Task: estimate the r2SCAN result for an In atom (bonded to 6 O; 3.70 Å from the defect) at an O vacancy holding one H (charge +1; as H on metal; the missing O was bonded to 1 In, 1 Ga and 2 Zn; nearest metals Ga at 1.9 Å, In at 2.3 Å, Zn at 2.6 Å, Zn at 3.1 Å and In at 3.6 Å) in amorphous InGaZnO4 (remark: such values missed their lab check, which had only other elements; a learned potential made the glass; includes a lasting rearrangement of the glass).
Answer: C_Q (e²qQ/h) of ¹¹⁵In -144 MHz and quadrupolar asymmetry parameter η_Q 0.72

Q: What does LAK on r2SCAN geometries give for an In atom (bonded to 6 O; 3.04 Å from the defect) at interstitial H (charge -1; as H on metal; nearest metals In at 1.8 Å, In at 2.2 Å, In at 2.5 Å, In at 3.0 Å and In at 3.1 Å) in a-In-Ga-O (cation ratio In:Ga = 3:1) (remark: such values missed their lab check, which had only other elements; a learned potential made the glass; usually not the lowest form at this charge)?
A: The C_Q (e²qQ/h) of ¹¹⁵In is 181 MHz.

Task: estimate the LAK on r2SCAN geometries result for an In atom (bonded to 6 O; 3.09 Å from the defect) at interstitial H (charge +1; as a hydroxyl; nearest metals In at 2.5 Å, In at 2.7 Å, In at 2.8 Å, In at 2.8 Å and In at 2.9 Å) in a-In-Zn-O (cation ratio In:Zn = 5:1) (remark: such values missed their lab check, which had only other elements; a learned potential made the glass).
Answer: C_Q (e²qQ/h) of ¹¹⁵In -176 MHz

Q: What does r2SCAN give for an In atom (bonded to 6 O; 3.55 Å from the defect) at interstitial H (charge -1; as H on metal; nearest metals In at 1.8 Å, In at 1.8 Å, In at 3.2 Å, In at 3.3 Å and In at 3.5 Å) in amorphous In-Ga-Zn-O (In:Ga:Zn = 10:1:1) (remark: such values missed their lab check, which had only other elements; a learned potential made the glass; usually not the lowest form at this charge; includes a lasting rearrangement of the glass)?
A: The C_Q (e²qQ/h) of ¹¹⁵In is 127 MHz and the quadrupolar asymmetry parameter η_Q is 0.53.